DFT results

With r²SCAN, we obtain for In$_{2}$Al$_{2}$P$_{3}$As (P3m1) a lowest optical phonon frequency at Γ (imaginary shown as negative) of 45.10 cm^-1, a relative permittivity ε$_{r}$ (electronic contribution, averaged over directions) of 8.593 and a directionally averaged long-wavelength refractive index of 2.931.